Formula  Symmetry  Functional  Result
Na2SnSe3  P21/c  r2SCAN+rVV10  nearest neighbours (Sn–Se) 2.49 Å; nearest neighbours (Na–Se) 2.92 Å
C12H20OS4  P-1  r2SCAN+rVV10  nearest neighbours (C–H) 1.08 Å; nearest neighbours (C–C) 1.34 Å; nearest neighbours (O–S) 1.50 Å; nearest neighbours (C–S) 1.75 Å; nearest neighbours (S–S) 2.05 Å
K2TlCdCl5  Immm  r2SCAN+rVV10  nearest neighbours (Cd–Cl) 2.50 Å; nearest neighbours (K–Cl) 3.04 Å; nearest neighbours (Tl–Cl) 3.61 Å
Ti2FeSb  P21/m  r2SCAN  nearest neighbours (Ti–Fe) 2.45 Å; nearest neighbours (Fe–Sb) 2.77 Å
Sc2ZrNi3Al3  Amm2  r2SCAN  nearest neighbours (Ni–Al) 2.43 Å; nearest neighbours (Zr–Ni) 2.68 Å; nearest neighbours (Sc–Ni) 2.71 Å
Ba3Au4Al4  I-43m  r2SCAN  nearest neighbours (Au–Al) 2.59 Å; nearest neighbours (Ba–Au) 3.36 Å
La9In5S21  R3  r2SCAN  nearest neighbours (In–S) 2.41 Å; nearest neighbours (La–S) 2.86 Å
KNaIrF6  P312  r2SCAN  nearest neighbours (Ir–F) 1.95 Å; nearest neighbours (Na–F) 2.30 Å; nearest neighbours (K–F) 2.65 Å